Computed values

When PbSnSSe (Pm) is calculated with LDA, the hole mass (harmonic mean over directions) is 0.384 m_e.